Simulation summary

With DFT-PBE, we obtain for C40 VSi2 (P6422) (-2.4% uniaxial strain along [11-20], other dimensions held) a calculated band gap of 0.00 eV. Experimentally, unstrained VSi2 (P6222) has a band gap of 0 eV (a metal, no gap).
With DFT-PBEsol, we obtain for ZrWHf2N4 (P-3m1, No. 164) a calculated band gap of 0.00 eV.